When the tantalum nickel silicide TaNiSi (P2₁/m) is calculated with r2SCAN meta-GGA, the states at the Fermi level per eV per atom of its element (Ta 5d) is 0.87, the states at the Fermi level per eV per atom of its element (Ni 3d) is 0.58 and the states at the Fermi level per eV per atom of its element (Si 3p) is 0.14.
We ran r2SCAN+rVV10 on CuFr₂BrCl₃ (I4mm) and found that its states at the Fermi level per eV per atom of its element (Cu 3d) is 0.44, its states at the Fermi level per eV per atom of its element (Br 4p) is 0.062 and its states at the Fermi level per eV per atom of its element (Cl 3p) is 0.098.
We ran r2SCAN meta-GGA on CaRhIn₆ intermetallic (P4/mmm) and found that its states at the Fermi level per eV per atom of its element (Ca 3d) is 0.21, its states at the Fermi level per eV per atom of its element (Rh 4d) is 0.30, its states at the Fermi level per eV per atom of its element (In 5s) is 0.043 and its states at the Fermi level per eV per atom of its element (In 5p) is 0.26.
We ran r2SCAN meta-GGA on the magnesium ruthenium phosphide Mg₄Ru₅P₂ (Pbam) and found that its states at the Fermi level per eV per atom of its element (Ru 4d) is 0.81 and its states at the Fermi level per eV per atom of its element (P 3p) is 0.17.